Within HSE06, monoclinic Na2TlInCl4 (P2/m) is found to have a calculated direct gap Eg,dir of 3.843 eV.
Within LDA, rhombohedral Rb2FCl (R-3m) is found to have a calculated direct gap Eg,dir of 4.816 eV.
trigonal CdZn5S5Se (P3m1) was studied in CAM-B3LYP, where its calculated direct gap Eg,dir equals 5.124 eV.
Within DD-RSH-CAM, monoclinic YScGe2O7 (C2) ((001) plane strained biaxially by -1.6%) is found to have a calculated direct gap Eg,dir of 7.972 eV.